DFT results

With PBEsol, we obtain for K2SiP2 (Ibam) a ΔHf of -0.50 eV per atom.